Calculated properties

(101) surface of α-cristobalite SiO2 with 4.9 Q³ silanols per nm², reaction O-AlMeCl* + N2H4 → O-AlCl(NHNH2)* + CH4 (co-reactant's ligand exchange; following O-H* + AlMe2Cl → O-AlMeCl* + CH4; the grafted Al is bonded to one O and one OH of the surface), 1.63 nm² surface cell / r²SCAN+rVV10 / final length of the Al-N bond formed in the reaction 1.82 angstrom / final length of the H-O bond formed in the reaction 1.01 angstrom